tetragonal InBi (indium bismuthide) (space group #123), at 2 GPa / r2SCAN / relative change in volume ΔV/V$_{0}$ -4.124 %
monoclinic GaAlAs$_{2}$ (gallium aluminum arsenide) (space group #12), on the lattice of GaAlP2 / B3LYP / computed direct gap E$_{g}$,dir 1.567 eV
Ca2ZrSnO6 (space group Pmm2), on the lattice of Pb2ZrSnO6 / GW (G0W0@PBEsol) / computed VBM–CBM gap 4.5 eV
orthorhombic Fe-Ga compound Fe$_{13}$Ga$_{3}$ (space group #38) / PBEsol / net spin moment 1.8 μB per atom